First-principles data

We ran r²SCAN+rVV10 on tetragonal ZrGeO4 (zirconium germanate) (space group #119) and found that its formation energy from the elements is -2.7 eV atom⁻¹.

When monoclinic Cd2MnZnTe4 (space group #8) is calculated with PBE, the average volume per atom is 33 A^3/atom.

We ran r²SCAN on tetragonal BaHfO2S (space group #123) (lattice parameters set to PbHfO2S values) and found that its mean distance to the closest neighbouring atom is 2.324 Å and its average Ba-site bond length (12 nearest neighbors) is 3.159 Å.

When rhombohedral Na3LiCl3I (space group #160) is calculated with PBEsol, the average volume per atom is 23 A^3/atom.